First-principles data

| crystal | space group | case | theory | remark | result |
|---|---|---|---|---|---|
| V_O with added H near the a-Al2O3/a-InGa3Zn2O8 interface | - | 0.8 Å into the a-InGa3Zn2O8 from interface 2 | r2SCAN | one site in one model; a lower structure may be missing; the passivant doesn't stay bonded at the defect; includes a wider rearrangement of the stack; not checked against measurements | hydrogen binding energy with respect to interstitial H 5.5 Å into amorphous InGa3Zn2O8 (positive = bound), Fermi level at the valence-band maximum of amorphous InGa3Zn2O8 -0.07 eV; binding energy relative to interstitial H 5.5 Å into amorphous InGa3Zn2O8, bound positive, midgap Fermi level of amorphous InGa3Zn2O8 -0.07 eV; binding energy of H relative to interstitial H at 5.5 Å into the amorphous InGa3Zn2O8, positive for bound, EF at the a-InGa3Zn2O8 CBM -0.07 eV |
| intermediate structure of antiparallel bilayer HfS2 halfway between its AbC-AcB and AbC-BaC states | - | εxx = εyy = +2%, atomic planes listed from the bottom, A/B/C for anions and a/b/c for cations | HSE06-D3(BJ) on r2SCAN+rVV10 geometries | not checked against measurements; sensitive to the layer spacing, which this method didn't relax | stacking energy with respect to AbC AcB 19.03 meV per unit cell |
| OH-terminated amorphous Ta2O5 (4.7 OH nm⁻²) | - | reaction HfCpCl3 → Hf(C5H5)Cl2* + Cl* (HfCpCl3 = trichloro(cyclopentadienyl)hafnium), supercell area of 1.27 nm² | r2SCAN+rVV10 | this method missed its lab check on barriers; includes a surface proton's move; one patch of a glass that a learned potential made; the saddle may be that of another motion; the slab has a lower form | activation barrier relative to the adsorbed state 1.00 eV |
| Cl on O's site in amorphous In-Zn oxide (In:Zn = 1:2) | - | mean over sites, Fermi level at the conduction band minimum, against ½Cl2 and ½O2 | HSE06 (relaxed in HSE06) | a learned potential made the glass; not checked against measurements | defect formation energy, q = +1 1.24 eV |
| gas-phase reaction MoO2Br2 + HOSiH2OSiH2OH → MoO2(OSiH2OSiH2OH)Br + HBr | - | second reactant: a molecular model of a pair of neighbouring silanols; surface modeled: silica | ωB97X-D3(BJ) | - | r(Mo–Br) of the reacting bond in the first reactant 2.38 Å; first-reactant Mayer bond order for the Mo–Br bond that undergoes reaction 1.03; Hirshfeld partial charge on the Mo atom of the first reactant 0.83 e; H-O distance (shorter reacting bond in the second reactant) 0.96 Å; H-O Mayer bond order (shorter reacting bond in the second reactant) 0.94; H-O distance (longer reacting bond in the second reactant) 0.97 Å |
| a shorted capacitor of polar (Pca21) Hf0.5Zr0.5O2 (001) between Ti-ended TiN(111) electrodes | - | 8 cation planes thick, ordered alloy, rock-salt TiN strained to fit the film, abrupt single-domain model, polarization counted from cubic fluorite, with 1/2 N added for each outermost cation at its top interface, polarized away from the top interface, planes counted from the interface that the polarization points away from | r2SCAN+rVV10 | not checked against measurements; the film became distorted at an interface | avg. cation Bader charge, cation plane no. 7 2.54 e; avg. cation Bader charge, cation plane no. 8 1.97 e |
| H2S on clean TaC(100) | - | intact molecule, surface coverage 0.78 nm^-2 | RPBE | the same calculation in r2SCAN+rVV10 missed its lab check | E_ads (negative for stable adsorption) -0.24 eV |
| clean NiSi(010) surface (indexed in Pnma with b as the shortest axis) | - | O atom (bonded to C, and to Si of the surface) of intact adsorbed CF3COOH, coverage = 0.89/nm2 | RPBE ΔSCF on r2SCAN+rVV10 geometries | not checked against measurements; the thin slab distorts; the surface is metastable, as it has a lower form; at best metastable, as a reacted form is lower | O 1s binding energy shift relative to O bonded to C in gas-phase CF3COOH (work function of the adsorbate-free surface added) -2.90 eV |
| bare cubic TaN(100), distorted | - | reaction Hf(MeCp)2Me(OMe) → Hf(MeCp)2(OMe)* + Me* (Hf(MeCp)2Me(OMe) = methoxo(methyl)bis(methylcyclopentadienyl)hafnium), 1.54 nm² cell | rev-vdW-DF2//r2SCAN+rVV10 | not checked against measurements; a structure isn't fully relaxed; its electronic state is in doubt; the ideal slab's distortion is peculiar to this cell | reaction energy from the separated reactants to the adsorbed products -2.12 eV |
| interstitial H near the interface of h-BN on monolayer MoS2 | - | 3.6 Å into the h-BN from interface 2, bonded to 1 N at charge +1, bonded to 2 B at charge -1 | HSE06+D3(BJ) | one site in one model; one charge is only metastable; includes a wider rearrangement of the stack; not converged with the cell's size; this method missed its lab check; includes rebonding | offset ΔQ of the potential energy minima in the configuration coordinate diagram, +1/-1 127.9 amu^½ Å |
| a free-standing (001) film of 6 cation layers cut from monoclinic (P21/c) Hf0.5Zr0.5O2 | - | Hf and Zr in alternate planes, with 1 HCl taken up on each face per 27 Å² cell | r2SCAN+rVV10 | not checked against measurements; sensitive to the arrangement of H | mean cation–O bond length for 4-coordinate O on the higher-vacuum-level side 2.20 Å; average Bader charge of O bonded to 4 cations at the surface with the higher vacuum level -1.36 e; mean bond distance of OH bridging 2 cations on the side with the higher vacuum level 2.15 Å; mean q_Bader of OH bound to 2 cations (face with higher E_vac) -0.67 e |
| Co substituting for Si at the coincidence interface of B20 CoSi(001) with TiN(001) | - | 1 antisite/0.77 nm², 4:9 surface-cell match, twist angle 0°, strain in TiN of -2.4% and -2.4% | PBEsol | the same calculation in r2SCAN missed its lab check; an idealized interface, with no sites tried inside the TiN; the interface was relaxed in a higher electronic state | Rice–Wang strengthening energy per antisite atom on the CoSi fracture surface (positive if strengthening, negative if embrittling) 1.02 eV |
| the reaction Rh(C2H5)(CO)2* + H* → Rh(CO)2* + C2H6* on Al/Rh-terminated RhAl(110) | - | - | harmonic transition-state theory on RPBE//rev-vdW-DF2 | - | log10(kf/s⁻¹) at 200 °C, per site at unit coverages 7.3; log10(kf/s⁻¹) at 300 °C, per site at unit coverages 8.3; log10(kf/s⁻¹) at 400 °C, per site at unit coverages 8.9; log10 of the reverse rate coefficient in s⁻¹ per surface site at 300 °C, for unit coverages of the reacting species 0.4 |
| α-cristobalite SiO2(101) with a surface fluorine density of 4.9 nm⁻² | - | etch step (*O)3SiF + FNO(g) → (*O)2SiF2 + *ONO (FNO breaking the Si-O back bond), in-plane cell area of 1.63 nm² | r2SCAN+rVV10 | this method missed its lab check on barriers; a lower path may exist | Ea (from the adsorbed state) 0.60 eV; transition state energy ETS referenced to the free reactants 0.28 eV; ΔE‡_rev 0.07 eV; effective barrier (largest energy rise from an earlier to a later state along the pathway) 0.60 eV |
| amorphous In-Zn mixed oxide with a molar In-to-Zn ratio of 1:1 | - | Zn atom (bonded to 5 O; to 4 O without the defect; 2.87 Å from the defect) at interstitial H (charge +1; as a hydroxyl; nearest metals Zn at 2.4 Å, In at 2.5 Å, Zn at 2.6 Å, In at 2.7 Å and Zn at 2.7 Å) | HSE06 on r2SCAN geometries | such values missed their lab check; a learned potential made the glass; includes a lasting rearrangement of the glass | ⁶⁷Zn C_Q -9.4 MHz |
| pristine C54-TiSi2(001) | - | reaction Hf(OiPr)4 → C12H27HfO4* + H* (by C-H scission; Hf(OiPr)4 = tetraisopropoxohafnium), 1.57 nm² surface unit cell, gas-phase pressure of 10 Pa | transition-state theory on r2SCAN+rVV10 | this method missed its lab check on sticking probabilities; includes a rearrangement of the surface; the slab has a lower form; with estimated vibrations | activation energy for reaction out of the adsorbed state from the Arrhenius equation at 250 °C 0.94 eV; log₁₀ of the Arrhenius prefactor for the surface reaction starting from the adsorbed state, in s⁻¹, at 250 °C 12.1; log k (base 10, k in s⁻¹) for the surface reaction from the adsorbed state at 250 °C 3.0 |
| InGaZnO4 with an amorphous structure | - | O atom (bonded to 3 Ga; 2.81 Å from the defect) at interstitial H (charge -1; as H on metal; nearest metals Ga at 1.6 Å, Zn at 1.8 Å, Ga at 2.9 Å, In at 3.0 Å and Ga at 3.2 Å) | r2SCAN | such values missed their lab check; a learned potential made the glass; usually not the lowest form at this charge | oxygen-17 quadrupolar coupling C_Q 4.33 MHz; quadrupolar asymmetry 0.54 |
| NH3 attack on a SiF3-OSiH3 cluster representing SiO2 with Si–O bond rupture in aqueous medium | - | 3 added explicit waters, c(etchant) = 1 mol/L, along the associative path | ωB97M-V/C-PCM//B3LYP-D4 | this method missed its lab check; the change with temperature is unreliable | log10(k_Eyring/s⁻¹) per bond at 80 °C with 1 mol/L etchant 1.6 |
| amorphous In-Ga-Zn oxide (In:Ga:Zn = 1:1:2) | - | Zn atom (neighbours O at 1.89, 1.94, 2.03 and 2.22 Å; nearest metal Ga at 3.22 Å; 2.47 Å from the defect) at interstitial H (charge +1; as a hydroxyl; nearest metals In at 2.5 Å, Zn at 2.5 Å, Zn at 2.5 Å, Ga at 2.9 Å and In at 3.2 Å) | r2SCAN | not checked against measurements; a learned potential made the glass; without the cell's charged background, about 0.2 eV higher per unit of positive charge; with the core hole its sign may differ | Zn 1s XPS binding energy shift (initial-state approximation) referenced to the mean of all Zn sites in the defect-free film 0.48 eV; Zn 1s BE shift (initial state only, same atom, defective minus pristine) 0.40 eV |
| Al6Re | Cmcm, orthorhombic | Re-on-Al antisite defect (ReAl), site of multiplicity 8 and site symmetry m.. | RPBE + dilute-defect thermodynamics with r2SCAN vibrations | not checked against measurements | log₁₀ of the thermal-equilibrium defect concentration per lattice site at 400 °C at exact stoichiometry -12.2; log10 ceq (per lattice site) at 400 °C, Al-rich by 0.2 at.% -19.2; log10 ceq (per lattice site) at 400 °C, Re-rich by 0.2 at.% -2.7 |
| Ca-Zr co-doped h-BN-like Al0.75Sc0.25N (2.08% Ca, 2.08% Zr of cation sites), constrained to be planar | - | fully relaxed Al34Sc12ZrCaN48 supercell, one special quasi-random structure | r2SCAN+rVV10 | not checked against measurements | E − Ewz 113.8 meV per formula unit |
| the gas-phase dissociative ionization e⁻ + IrOBr2 → IrOBr + Br⁺ + 2 e⁻ | - | - | B2GP-PLYP-D3(BJ)//ωB97X-D3(BJ) | not checked against measurements; includes a large, rough spin-orbit shift | thermochemical onset at 0 K 14.26 eV |
| a free-standing (101) film of 12 cation layers cut from polar orthorhombic (Pca21) HfO2 | - | polar axis c, bare | r2SCAN+rVV10 | this method missed its lab check; it may have no barrier to the lower form; only metastable | Δd_7,8/d_bulk (cation layers counted from the positive-polarization face) 1.6 %; Δd_8,9/d_bulk (cation layers counted from the positive-polarization face) 0.8 %; Δd_9,10/d_bulk (cation layers counted from the positive-polarization face) 3.2 %; Δd_10,11/d_bulk (cation layers counted from the positive-polarization face) 7.2 %; Δd_11,12/d_bulk (cation layers counted from the positive-polarization face) -11.8 % |
| clean ruthenium (0001) surface | - | reaction Ru(chd)(CO)3 → Ru(chd)(CO)2* + CO* (Ru(chd)(CO)3 = tricarbonyl(1,3-cyclohexadiene)ruthenium) at a full inhibitor layer of (dimethylamino)trimethylsilane (bound by SiMe3(NMe2) → SiC5H14N* + ½ H2; 1.9 per nm²), supercell area of 1.57 nm² | r2SCAN+rVV10 | not checked against measurements; the inhibitors move aside, over an unknown barrier | reaction energy from the separated reactants to the adsorbed products -3.23 eV |
| ScCu2Si2 | I4/mmm | (001) top surface, current in that plane and perpendicular to [100], single crystal with fully diffuse surfaces | r2SCAN + a Boltzmann size-effect model | not checked against measurements; its bulk resistivity comes from a calculation that missed its lab check | ρ_film (5 nm, 295 K) 18.9 micro-ohm cm; ρ_film (10 nm, 295 K) 14.7 micro-ohm cm; ρ_film (20 nm, 295 K) 12.1 micro-ohm cm |
| 1T-tantalum carbosulfide | - | r²SCAN geometry | r2SCAN + spin-orbit coupling | without dispersion, so weakly bound layers or chains may lie too far apart | Sharvin conductance per unit area through the (0001) plane 0.0646 ×10¹⁵ S/m²; Sharvin conductance per unit area through the (10-10) plane 0.461 ×10¹⁵ S/m²; Sharvin conductance per unit area through the (11-20) plane 0.466 ×10¹⁵ S/m²; Sharvin conductance per unit area through the (10-11) plane 0.440 ×10¹⁵ S/m² |
| zinc-blende InAs | F-43m | Cl on As's site, charge +2, no free-carrier scattering, 1e20 defects/cm³ | PBEsol (partly with r2SCAN force constants) + T-matrix and Boltzmann transport | the same calculation in r2SCAN missed its lab check on dopants that give free carriers; the defect's scattering is probably a little low; the host's gap nearly or wholly closes in this functional | phonon thermal conductivity kph at room temperature for a Casimir length of 20 nm 2.43 W/m-K; phonon thermal conductivity kph at room temperature for a Casimir length of 100 nm 4.23 W/m-K; phonon thermal conductivity kph at room temperature for a Casimir length of 1000 nm 6.89 W/m-K |
| tetragonal rutile tin dioxide | - | substitutional Al on the Sn site (AlSn), charge state -1, free-carrier scattering neglected, defect concentration 1 × 10²⁰ cm⁻³, directionally averaged | PBEsol (partly with r2SCAN force constants) + T-matrix and Boltzmann transport | the same calculation in r2SCAN missed its lab check on dopants that give free carriers | lattice thermal conductivity at room temperature with defect scattering from the mass difference only 33.4 W/m-K |
| shorted metal-ferroelectric-metal structure of Pca2_1 HfO2(111) with N-terminated MoN(0001) as top and bottom electrodes | - | monodomain ferroelectric 6 cation layers thick, NiAs-phase MoN strained to be commensurate with it, sharp interfaces, zero of polarization at cubic fluorite | PBEsol on r2SCAN+rVV10 geometries | the same calculation in HSE06 missed its lab check; the electrode is strained by up to 5.9%; an electrode reconstructed | electron SBH at the interface on the tail side of the polarization vector 2.95 eV; Schottky barrier for electrons ΦBn (P toward the contact) 2.76 eV; hole barrier Φh at the interface with negative bound polarization charge 1.38 eV; hole Schottky barrier height with polarization pointing toward the interface 1.57 eV |
| amorphous phase of In-Ga-Zn-O with 1:2:1 cation stoichiometry | - | O atom (neighbours Ga at 1.82 Å (which has 4 O), Ga at 2.02 Å (4 O), In at 2.12 Å (5 O); 2.57 Å from the defect) at interstitial H (charge -1; as H on metal; nearest metals Ga at 1.6 Å, Ga at 2.4 Å, Ga at 2.7 Å, Ga at 2.8 Å and Zn at 3.4 Å) | HSE06 on r2SCAN geometries | such values missed their lab check; a learned potential made the glass; usually not the lowest form at this charge | oxygen-17 quadrupolar coupling C_Q 4.40 MHz; quadrupolar asymmetry 0.37 |
| single Li atom on Se-deficient freestanding monolayer 1T-PtSe2, with a closest pair of Se atoms removed from the top and bottom surfaces | - | - | RPBE on r2SCAN+rVV10 geometries | the same calculation in r2SCAN+rVV10 missed its lab check | −ΔE_ads at the most stable site, relative to the free atom 2.58 eV; ΔE_min (ref. adatom on pristine sheet) -0.87 eV |
| AlHMe2 adsorbed on Si(100)-(2×1), with one Cl on each dimer atom | - | intact molecule, surface coverage 0.85 nm^-2 | r2SCAN+rVV10 | at best metastable, as a reacted form is lower in r2SCAN+rVV10 | adsorbate charge state from Bader charge analysis (net charge, electron gain negative) 0.07 e; E_vac(after adsorption) − E_vac(before adsorption) -0.02 eV |